CaSc2In9 (P4/mmm, no. 123) / r2SCAN / interband part of Im ε(ω) at a photon energy of 3 eV 12 / interband part of Im ε(ω) at a photon energy of 5 eV 5.8
Nb4ZnC2Sb (P-6m2, no. 187) / r2SCAN / interband part of Im ε(ω) at a photon energy of 0.5 eV 52 / interband part of Im ε(ω) at a photon energy of 0.75 eV 53 / interband part of Im ε(ω) at a photon energy of 1 eV 43 / interband part of Im ε(ω) at a photon energy of 1.25 eV 35 / interband part of Im ε(ω) at a photon energy of 1.5 eV 30 / interband part of Im ε(ω) at a photon energy of 2 eV 21
Zr3SbN (Cmcm, no. 63) / r2SCAN / interband part of Im ε(ω) at a photon energy of 3 eV 11 / interband part of Im ε(ω) at a photon energy of 5 eV 9.2
FeSi2 (C2/m, no. 12) / r2SCAN / interband part of Im ε(ω) at a photon energy of 0.5 eV 9.4 / interband part of Im ε(ω) at a photon energy of 0.75 eV 4.7 / interband part of Im ε(ω) at a photon energy of 1 eV 3.4 / interband part of Im ε(ω) at a photon energy of 1.25 eV 2.4 / interband part of Im ε(ω) at a photon energy of 1.5 eV 3.5 / interband part of Im ε(ω) at a photon energy of 2 eV 11